[r²SCAN] ZrN (Fm3̄m), Pd incorporated on the N sublattice: Bader charge on Pd = -1.61 e, local magnetic moment on Pd = 0 μ_B, V_rel = 15.3 Å3, d_min(Pd-Zr) = 2.50 Å